DFT results

compound  case  method  remark  result
Si(100)-(2×1), with one OH and one H on each dimer, and every OH on the same side of the row  reaction O-H* + SiH2(NEt2)2 → O-SiH2(NEt2)* + HNEt2 (first ligand exchange), 1.18 nm² cell  r²SCAN+rVV10  -  zero-point correction to the adsorption energy before reaction 0.02 eV; zero-point correction to the reaction energy (from the separated reactants to the separated products) 0.03 eV
2×1-reconstructed Si(001), otherwise H-terminated  reaction B2H6(g) → BH3* + BH3(g) (dissociative adsorption; one BH3 stays on the C atom) at the two atoms of one dimer (bare Si and bare C), surface cell area 2.36 nm²  r²SCAN+rVV10  -  zero-point correction to the adsorption energy before reaction 0.02 eV
amorphous HfO$_{2}$ with 6.7 F/nm²  ligand transfer F* + HI → I* + HF, which hands I to a top Hf atom (originally bonded to 5 F and 1 O), surface unit cell of 1.19 nm²  r²SCAN+rVV10  one patch of a glass that a learned potential made; the surface is metastable, as it has a lower form  zero-point correction to the adsorption energy before reaction 0.03 eV; zero-point correction to the reaction energy (from the separated reactants to the separated products) 0.06 eV